Simulation summary

We ran HSE06-D3(BJ)//r2SCAN+rVV10 with a CCSD(T) cluster correction on the etch step (*O)SiF(CH3)2 + HCl(g) → *OH + SiClF(CH3)2(g) (HCl breaking the last Si-O back bond) on α-cristobalite SiO2(101) with 4.9 single silanols per nm² (1.63 nm² cell) (remark: not checked against measurements) and found that its adsorption energy before reaction (negative if bound) is -0.37 eV, its reaction energy (from the separated reactants to the separated products) is 0.59 eV, its reaction energy (from the separated reactants to the adsorbed products, before desorption) is 0.08 eV and its desorption energy of the gaseous product is 0.51 eV.
When the reaction Ge2H6(g) + Cl* → GeH3* + GeH3Cl(g) (exchange with a surface group; the two bonds swap partners) at a surface Ge atom on Cl-terminated Ge(110) (1.36 nm² cell) is calculated with RPBE//r2SCAN+rVV10 (remark: not checked against measurements; includes the strain of a crowded layer), the adsorption energy before reaction (negative if bound) is 0.14 eV and the reaction energy (from the separated reactants to the separated products, at the best site found) is -0.27 eV.
We ran RPBE//r2SCAN+rVV10 on the etch step H(g) → H (on the site's own Si), with the surface's N-Si parted (the first reaction of H• near the Si-N back bond (to *NH) of (*N)2(*NH)SiF) on β-Si$_3$N$_4$(0001) with a mixed termination of 6.0 NH and 6.0 F per nm² (1.50 nm² cell) (remark: not checked against measurements) and found that its adsorption energy before reaction (negative if bound) is 0.13 eV and its reaction energy (from the separated reactants to the product) is 1.00 eV.
When the reaction Ga(CH3)3(g) → Ga(CH3)2* + CH3* (dissociative adsorption; Ga(CH3)2 goes to the As atom and CH3 to the Ga atom) at two bonded surface atoms (bare Ga and bare As) on adsorbate-free GaAs(110) at an in-plane lattice strain of +1.5% (1.39 nm² cell) is calculated with ωB97M-V//r2SCAN+rVV10 (remark: not checked against measurements), the adsorption energy before reaction (negative if bound) is -0.96 eV and the reaction energy (from the separated reactants to the product) is -1.51 eV.
When the reaction N-H* + Sn(NMe2)4 → N-Sn(NMe2)3* + HNMe2 (first ligand exchange) on Si(100)-(2×1), with one NH2 and one H on each dimer, and every NH2 on the same side of the row (1.18 nm² cell) is calculated with RPBE//r2SCAN+rVV10 (remark: not checked against measurements), the adsorption energy before reaction (negative if bound) is 0.73 eV, the reaction energy (from the separated reactants to the separated products) is 0.16 eV, the reaction energy (from the separated reactants to the separated products, at the best site found) is 0.08 eV, the reaction energy (from the separated reactants to the adsorbed products, before desorption) is 1.08 eV and the desorption energy of the gaseous product is -0.92 eV.
We ran RPBE//r2SCAN+rVV10 on the reaction SiH3Cl(g) → SiH3* + Cl* (dissociative adsorption) at the two atoms of one dimer (bare Si and bare Si) on 3C-SiC(001)-2x1, H-covered except at the site (1.52 nm² cell) (remark: not checked against measurements) and found that its adsorption energy before reaction (negative if bound) is 0.12 eV and its reaction energy (from the separated reactants to the product) is -2.04 eV.